With DFT (LDA), we obtain for RuCu (space group P-6m2) a mean density of states in a window of roughly ±0.2 eV centred on E<sub>F</sub> of 1.232 states/eV per atom and an average Fermi velocity of 3.678 10⁵ m/s.